Simulation summary

DFT-PBE predicts that a free-standing 2D crystal of BiSBr has an electron effective mass m* of 0.16 m_e.

BLYP+D3(BJ) gives ordered Ga0.6Al0.4N (space group R3m, No. 160) (biaxially strained by +1.5% in the (0001) plane) an electron effective mass m* of 0.22 m_e.

DFT-PBE predicts that Al5P2As2Sb (space group I-4m2) (on the lattice of Ga5P2As2Sb) has an electron effective mass m* of 0.38 m_e.

DFT-r2SCAN predicts that TiAlPbLaO6 (space group P42/mmc, No. 131) (biaxially strained by -2% in the (001) plane) (remark: doubtful) has an electron effective mass m* of 1.41 m_e.

DFT-PBE predicts that GaCo4AuS8 (space group F-43m, No. 216) has an electron effective mass m* of 0.48 m_e.

DFT-PBEsol predicts that Cr2ZnO4 (space group I41/amd, No. 141) (ε_biax = +2.25% in the (001) plane, all other strains zero) has an electron effective mass m* of 0.86 m_e.

DFT-PBEsol predicts that ordered LiTa0.5Nb0.5O3 (space group Fm-3m, No. 225) (under an applied pressure of 2.5 GPa) (remark: doubtful) has an electron effective mass m* of 0.39 m_e.

rVV10 gives ordered Hf0.5Zr0.5O2 (space group Pc, No. 7) (under an applied pressure of 16 GPa) an electron effective mass m* of 0.90 m_e.

DFT-PBE predicts that SnS2 (space group Fd-3m, No. 227) (biaxially strained by +2.25% in the (001) plane) has an electron effective mass m* of 0.46 m_e.

SCAN gives Hf2YKO6 (space group Amm2, No. 38) (fixed KLaHf2O6 cell) an electron effective mass m* of 0.97 m_e.

r2SCAN+D4 predicts that ordered Al0.75Ga0.25P (space group P-43m, No. 215) has an electron effective mass m* of 0.41 m_e.

r2SCAN+rVV10 predicts that ScHO2 (space group Cmc21, No. 36) has an electron effective mass m* of 1.67 m_e.

DFT (LDA) gives Ba5As3H (space group P63/mcm, No. 193) (remark: doubtful) an electron effective mass m* of 0.27 m_e.

DFT-PBEsol predicts that SnSi2O6 (space group C2, No. 5) has an electron effective mass m* of 0.57 m_e.

DFT-r2SCAN gives CdS (space group P63mc, No. 186) an electron effective mass m* of 0.16 m_e. In the lab, CdS (phase not stated) shows an electron mass of 0.2 m_e (isotropic).

DFT-PBEsol gives AuCsSe (space group Cmcm, No. 63) (biaxially strained by +0.75% in the (001) plane) an electron effective mass m* of 0.35 m_e.